Calculated properties

Formula	Space group	Theory	Bulk modulus [GPa]
monoclinic Al2Mo3Si4	C2, #5	r²SCAN	200
monoclinic AgF4Mn	P2_1/c, #14	r2SCAN+U	60